Calculated properties

r2SCAN+SOC gives the (001) Pd3AuSn surface (space group C2/c) (4.6 Å thick film) a DOS near EF (about ±0.2 eV) of 0.375 states/eV per atom. HISS predicts that the (110) TaRuCoGa surface (space group F-43m) (8.5 Å thick film) has a DOS near EF (about ±0.2 eV) of 0.244 states/eV per atom, a spin polarisation in the vicinity of the Fermi level of 48.43 % and a maximum site-projected spin moment of 1.633 Bohr magnetons. HSE06 predicts that the (100) surface of TiNiGe2 (space group P4/nmm) (3.7 Å film) has a DOS near EF (about ±0.2 eV) of 0.671 states/eV per atom. HSE06 gives CaPt2AlGe (space group P4/nmm) a DOS near EF (about ±0.2 eV) of 0.470 states/eV per atom. PBEsol predicts that the (001) surface of Y3Cu4Si2 (space group C2/m) (23.0 Å film) (remark: doubtful: the cells may differ in a second way, such as a distortion that only some of them made, so their differences needn't come from the stated change) has a DOS near EF (about ±0.2 eV) of 0.503 states/eV per atom. PBEsol predicts that Co3CuAl4 (space group P2/m) has a DOS near EF (about ±0.2 eV) of 0.557 states/eV per atom, a Voigt–Reuss–Hill shear modulus of 86.20 GPa, a Young's modulus (Voigt–Reuss–Hill average) of 220.8 GPa, a Poisson's ratio (Voigt–Reuss–Hill average) of 0.281, an isotropic aggregate VP of 6.813 km/s and a polycrystalline transverse sound velocity of 3.760 km/s. HSE06 gives the (100) calcium copper oxychloride surface (space group I4/mmm) (3.8 Å thick film) a DOS near EF (about ±0.2 eV) of 0.122 states/eV per atom. PBEsol predicts that an atomically thin sheet of HfVSe3Te (space group Cm) (1L) has a DOS near EF (about ±0.2 eV) of 0.531 states/eV per atom, a spin polarisation in the vicinity of the Fermi level of 74.99 % and a maximum site-projected spin moment of 1.723 Bohr magnetons. AM05 predicts that V2Pt (space group I4/mmm) has a DOS near EF (about ±0.2 eV) of 1.196 states/eV per atom and a ⟨vF⟩ of 2.833 10⁵ m/s. r2SCAN+D3(BJ)-ATM predicts that Mg2PdAl (space group P6_3/mmc) has a DOS near EF (about ±0.2 eV) of 0.302 states/eV per atom. r2SCAN+D3(BJ)-ATM predicts that the (10-10) surface of Sc4Ag2InAl (space group R-3m) (5.6 Å film) has a DOS near EF (about ±0.2 eV) of 0.836 states/eV per atom. N12 predicts that a (010) slab of Co2Ni3As2 (approximately 11 Å thick, indexed in the ordered unit cell, with Mn on the outermost Co sites) has a DOS near EF (about ±0.2 eV) of 0.798 states/eV per atom, a spin polarisation in the vicinity of the Fermi level of -1.65 % and a maximum site-projected spin moment of 3.064 Bohr magnetons. PBEsol predicts that the (0001) surface of FeCu2Al4 (space group R-3m) (19.7 Å film) has a DOS near EF (about ±0.2 eV) of 0.440 states/eV per atom, a spin polarisation in the vicinity of the Fermi level of 18.27 % and a maximum site-projected spin moment of 0.588 Bohr magnetons. HSE06 gives AuCu4 (space group Immm) a DOS near EF (about ±0.2 eV) of 0.207 states/eV per atom. mTASK predicts that the (110) AgSn surface (space group I4/m) (7.5 Å thick film) has a DOS near EF (about ±0.2 eV) of 0.321 states/eV per atom. PBEsol gives the (111) MgGa3 surface (space group Pm-3m) (4.8 Å thick film) (remark: doubtful: the k-mesh, or the interpolation on it, may be too coarse) a DOS near EF (about ±0.2 eV) of 0.416 states/eV per atom. rev-vdW-DF2 predicts that an atomically thin sheet of CdSnSeTe (space group R3m) (4 ML) has a DOS near EF (about ±0.2 eV) of 0.136 states/eV per atom. HSE06 gives the (100) BaFe2Si2 surface (space group I4/mmm) (8.1 Å thick film) a DOS near EF (about ±0.2 eV) of 0.367 states/eV per atom, a spin polarisation in the vicinity of the Fermi level of 53.51 % and a maximum site-projected spin moment of 2.859 Bohr magnetons. r²SCAN gives Ru3Co (space group P6_3/mmc) a DOS near EF (about ±0.2 eV) of 0.928 states/eV per atom. HSE12s gives the (001) surface of Ti3Ni (space group Cmcm) (6.1 Å film) a DOS near EF (about ±0.2 eV) of 1.076 states/eV per atom. PBEsol gives the (001) Ca2AgGaN surface (space group P2_1/m) (7.4 Å thick film) a DOS near EF (about ±0.2 eV) of 0.344 states/eV per atom. PBEsol gives the (100) Mg3PdCu surface (space group Cmcm) (8.9 Å thick film) a DOS near EF (about ±0.2 eV) of 0.431 states/eV per atom. LDA predicts that the (100) surface of ScGe2 (space group Cmcm) (5.8 Å film) has a DOS near EF (about ±0.2 eV) of 0.790 states/eV per atom. LDA gives the (10-10) surface of IrNi5 (space group P-62m) (7.5 Å film) a DOS near EF (about ±0.2 eV) of 1.744 states/eV per atom, a spin polarisation in the vicinity of the Fermi level of -40.90 % and a maximum site-projected spin moment of 0.755 Bohr magnetons. PBEsol gives the (110) surface of Sr3Ca4Zn (space group P4/mmm) (11.0 Å film) a DOS near EF (about ±0.2 eV) of 1.257 states/eV per atom. HSE06 predicts that a (10-10) slab of CoAuSn4 (approximately 8 Å thick, {211} in cubic notation, with indium replacing the outermost tin) (remark: doubtful: a label or description may not fit the structure that was computed) has a DOS near EF (about ±0.2 eV) of 0.458 states/eV per atom. TM predicts that the (11-20) SrNiCu2 surface (space group R-3m) (6.2 Å thick film) has a DOS near EF (about ±0.2 eV) of 0.663 states/eV per atom. SOGGA predicts that the (100) surface of Y3GeTe2 (space group Immm) (8.4 Å film) has a DOS near EF (about ±0.2 eV) of 0.519 states/eV per atom. LDA+SOC gives the (010) BaAg2VS4 surface (space group I222) (3.5 Å thick film) a DOS near EF (about ±0.2 eV) of 0.397 states/eV per atom, a maximum site-projected spin moment of 0.905 Bohr magnetons and a largest magnitude of the atomic orbital moment μL of 0.013 Bohr magnetons. HISS predicts that the (11-20) La2CoSi surface (space group R3m) (4.0 Å thick film) has a DOS near EF (about ±0.2 eV) of 0.585 states/eV per atom. rVV10 predicts that a sheet of TiSnSe4 (space group C2/m) (1 layer) has a DOS near EF (about ±0.2 eV) of 0.238 states/eV per atom. PBEsol gives the (010) Y6C2PS3 surface (space group C2/m) (11.3 Å thick film) a DOS near EF (about ±0.2 eV) of 0.372 states/eV per atom.